Simulation summary

## trigonal HfS2 (space group P-3m1), cleavage along the (0001) plane, 1T polytype, cut between atomic planes 3.00 Å apart, with S outermost on both sides
r²SCAN+rVV10 results
longitudinal elastic stiffness along the plane's normal: 38 GPa